Simulation summary

According to r²SCAN+D3(BJ), a sheet of Zr3S2Se3Te in Cm (1 layer) has an ionization potential of 5.4 eV.
At the PBEsol level, a tetragonal BeGeAs2(110) slab in I-42d (7.6 Å thick) shows an ionization potential of 5.0 eV.
According to HSEsol, an orthorhombic Na3BrI2(010) slab in Immm (9.4 Å thick) has an ionization potential of 6.5 eV.
According to r²SCAN+D4, a trigonal Sr2CN2F2(11-20) slab in P-3m1 (6.0 Å thick) has an ionization potential of 3.9 eV.